Al2BP2As [P3m1, No. 156], (11-20) surface, 7.4 Å film
functional: r²SCAN
mean nearest-neighbor separation: 2.154 Å
geometric slab thickness excluding atomic radii: 6.253 Å
minimum nearest-neighbour distance: 1.913 Å